First-principles data

When NaTl-type LiZn in Fd-3m is calculated with RPBE (remark: not checked against measurements), the squared Drude plasma energy is 56.6 eV².

When Al<sub>3</sub>Ir in P6<sub>3</sub>/mmc is calculated with r2SCAN + spin-orbit coupling (remark: not checked against measurements; the lattice has imaginary phonons at 295 K in one or more functionals), the squared Drude plasma frequency (ħω_p)² along a is 10.0 eV² and the squared Drude plasma frequency (ħω_p)² along c is 12.2 eV².

When β-WB is calculated with DFT-PBEsol (remark: not checked against measurements), the squared Drude plasma frequency (ħω_p)² along a is 44.7 eV², the ħ²ω_p² (Drude, E ∥ b) is 54.2 eV² and the squared Drude plasma frequency (ħω_p)² along c is 65.2 eV².

We ran DFT-r2SCAN on PtCu<sub>3</sub> in Pm-3m (remark: not checked against measurements) and found that its squared Drude plasma energy is 46.4 eV².

We ran RPBE on Li2RhGa in F-43m (remark: not checked against measurements) and found that its squared Drude plasma energy is 39.0 eV².

We ran DFT-PBEsol on θ-CuAl<sub>2</sub> in I4/mcm (remark: not checked against measurements) and found that its squared Drude plasma frequency (ħω_p)² along a is 73.1 eV² and its squared Drude plasma frequency (ħω_p)² along c is 84.2 eV².

When Heusler Cu<sub>2</sub>TiAl is calculated with DFT-PBEsol (remark: not checked against measurements), the squared Drude plasma energy is 22.5 eV².

When MgNi<sub>2</sub>Sn in Fm-3m is calculated with DFT-r2SCAN (remark: not checked against measurements), the squared Drude plasma energy is 42.7 eV².

We ran DFT-PBEsol on TaPd<sub>2</sub> in Immm (remark: not checked against measurements) and found that its squared Drude plasma frequency (ħω_p)² along a is 43.8 eV², its ħ²ω_p² (Drude, E ∥ b) is 36.5 eV² and its squared Drude plasma frequency (ħω_p)² along c is 14.6 eV².

We ran RPBE on ZrCo<sub>2</sub>Si<sub>2</sub> in I4/mmm (remark: not checked against measurements) and found that its squared Drude plasma frequency (ħω_p)² along a is 12.7 eV² and its squared Drude plasma frequency (ħω_p)² along c is 28.8 eV².

We ran r2SCAN + spin-orbit coupling on Ta<sub>3</sub>B<sub>2</sub> in P4/mbm (remark: not checked against measurements) and found that its squared Drude plasma frequency (ħω_p)² along a is 17.0 eV² and its squared Drude plasma frequency (ħω_p)² along c is 29.0 eV².

When L12 TiIr<sub>3</sub> is calculated with DFT-r2SCAN (remark: not checked against measurements), the squared Drude plasma energy is 35.8 eV².

When antifluorite Ir<sub>2</sub>P is calculated with r2SCAN + spin-orbit coupling (remark: not checked against measurements; the lattice has imaginary phonons at 295 K in one or more functionals), the squared Drude plasma energy is 54.6 eV².

We ran r2SCAN + spin-orbit coupling on WAlB MAB phase (remark: not checked against measurements) and found that its squared Drude plasma frequency (ħω_p)² along a is 16.6 eV², its ħ²ω_p² (Drude, E ∥ b) is 3.90 eV² and its squared Drude plasma frequency (ħω_p)² along c is 9.48 eV².

When D022 VNi<sub>3</sub> is calculated with DFT-PBEsol (remark: not checked against measurements), the squared Drude plasma frequency (ħω_p)² along a is 14.9 eV² and the squared Drude plasma frequency (ħω_p)² along c is 14.9 eV².

We ran DFT-PBEsol on Ti2InC in P63/mmc (remark: not checked against measurements) and found that its squared Drude plasma frequency (ħω_p)² along a is 17.2 eV² and its squared Drude plasma frequency (ħω_p)² along c is 3.38 eV².